Computed values

[DFT (r2SCAN)] GaAl3As3Bi (R3m): calculated band gap = 0.62 eV